Computed values

- molecule of N$_{2}$ occupying an interstice of a low-density amorphous InGaZnO$_{4}$ network (mass density 5.53 g/cm³), at the edge of a void, where it stays intact as N$_{2}$ at net charge 0, neither N attached to a metal, electron chemical potential at the CBM, N$_{2}$ gas reservoir: DD-PBE0 (remark: a learned potential made the glass; not checked against measurements; without dispersion; one site in one model) E^f (q = 0) 0.76 eV
- amorphous SiO2 with 4.1 OH per nm², reaction O-H* + Hf(NMe2)4 → O-Hf(NMe2)3* + HNMe2 (Hf(NMe2)4 = tetrakis(dimethylamido)hafnium) at a full inhibitor layer of CF3COOH (bound by CF3COOH + OH* → C2O2F3* + H2O; 3.4 per nm²), less one molecule per cell,, 1.45 nm² cell, gas at 10 Pa: transition-state theory on optB88-vdW//r2SCAN+rVV10 (remark: not checked against measurements; from a constrained structure, not a true saddle; one patch of a glass that a learned potential made; the slab has a lower form; with estimated vibrations) base-10 logarithm of the per-site net rate in s⁻¹ at 150 °C, assuming no competing reactions 0.7, base-10 logarithm of the per-site net rate in s⁻¹ at 250 °C, assuming no competing reactions -0.4, base-10 logarithm of the per-site net rate in s⁻¹ at 350 °C, assuming no competing reactions -1.2